Simulation summary

Within MACE-MPA-0 (machine-learned potential), InSc2AlSe6 (R3) is found to have an elastic constant C44 of 21.94 GPa, a Poisson's ratio (Hill average) of 0.332, a longitudinal speed of sound in a polycrystal of 4.323 km/s, a transverse speed of sound in a polycrystal of 2.169 km/s and an elastic Debye temperature of 251.0 K.
Within DFT-LDA, Nb (Im-3m) is found to have an elastic constant C44 of 16.65 GPa. Experimentally, it has a C44 of 28.7 GPa (bcc, single crystal, adiabatic).